Compound & Space group & System & Theory & Remark & Substitution energy [eV] \\
\hline
Cd8S4SeTe3 & Pm, No. 6 & arsenic replacing sulfur (site 2 of 4), substituted fraction x = 1/8 & hybrid DFT (HSE06) & - & 2.2 \\
Ba2MgGa4Al3 & C222, No. 21 & indium replacing gallium (site 3 of 3), substituted fraction x = 1/12 & PET-OMat-S (machine-learned potential) & - & 0.2 \\
NiAs-type SnCu & P63/mmc & Ga substituting for Cu, 1 in 16 & optB88-vdW & doubtful: it includes the strain energy of another functional's geometry & 0.1 \\
chalcopyrite magnesium germanium phosphide & - & gold replacing germanium, substituted fraction x = 1/8 & DFT (PBEsol) & - & 2.2 \\
CdI2-type silicon disulfide & - & gold replacing silicon, substituted fraction x = 1/9 & PET-MAD-S 1.6+D3(BJ) (machine-learned potential) & - & 2.8 \\
SrRhAuGa2 & Cmme, No. 67 & cobalt replacing rhodium, substituted fraction x = 1/6 & MACE-MPA-0 (machine-learned potential) & - & 1.2 \\
Sc2Mn3Al & R-3m, No. 166 & magnesium replacing scandium, substituted fraction x = 1/8 & DFT-LDA & doubtful: it includes the strain energy of another functional's geometry & 0.9 \\
SrMg4Zn & Pmma, No. 51 & silver replacing magnesium (next to 6 Mg, 4 Sr and 2 Zn), substituted fraction x = 1/16 & r2SCAN+SOC & doubtful: it includes the strain energy of another functional's geometry & 0.0 \\
chalcopyrite CuInS2 & I-42d & Hf substituting for In, 1 in 8 & DFT (r2SCAN) & - & -0.8 \\
ω-tungsten diboride & - & tellurium replacing boron (site 2 of 3), substituted fraction x = 1/32 & hybrid DFT (HSE06) & - & 10.9 \\
Mo6CdS8 & R-3 & Se substituting for S (next to 1 Cd and 3 Mo), 1 in 16 & DFT (PBEsol) & - & 0.6 \\
Y2AgZn3Ga4 & P-4m2, No. 115 & cadmium replacing zinc (4-fold site), substituted fraction x = 1/12 & DFT (r2SCAN) & - & 0.3 \\
Ba2Al & I4/mmm & Pb substituting for Al, 1 in 9 & hybrid DFT (HSE06) & - & -1.1 \\
Ga7PAs2Sb4 & Cm, No. 8 & silicon replacing arsenic (site 2 of 2), substituted fraction x = 1/6 & DFT (r2SCAN) & - & 1.2 \\
Ge13C & I-4m2, No. 119 & antimony replacing germanium (site 4 of 7), substituted fraction x = 1/26 & DFT (PBEsol) & - & 0.9 \\
YMnRuC2 & I-4m2, No. 119 & cobalt replacing ruthenium, substituted fraction x = 1/5 & DFT (r2SCAN) & doubtful: it relaxed to a cell whose proportions differ from the given one's by over 8% & -0.3 \\
Co3B2O6 & Pnnm & Fe substituting for Co (site 1 of 2), 1 in 12 & r2SCAN+rVV10 & not the ground state & -0.2 \\
nickel carbide (Ni3C) & R-3c, No. 167 & chlorine replacing carbon, substituted fraction x = 1/8 & PET-MAD-S 1.6 (machine-learned potential) & - & 2.3 \\
K5LiSb2 & R-3m & Mg substituting for Li, 1 in 4 & SevenNet-0 (machine-learned potential) & - & 0.1 \\
BaSb2P & C2/m, No. 12 & potassium replacing barium, substituted fraction x = 1/8 & PET-OMat-S (machine-learned potential) & - & 1.4 \\
Sr3Pd & Cmcm, No. 63 & calcium replacing strontium (14-fold site), substituted fraction x = 1/18 & SCAN+rVV10 & doubtful: it includes the strain energy of another functional's geometry & 0.0 \\
PdCu4In & F-43m, No. 216 & magnesium replacing indium, substituted fraction x = 1/4 & DFT (PBEsol) & - & -0.4 \\
Li2TaNbO6 & Pmm2, No. 25 & sulfur replacing oxygen (next to 1 Nb), substituted fraction x = 1/18 & DFT (PBEsol) & - & 3.3 \\
MgCd6Se3Te4 & R3m, No. 160 & indium replacing cadmium (site 5 of 6), substituted fraction x = 1/18 & WC & doubtful: it includes the strain energy of another functional's geometry & 0.5 \\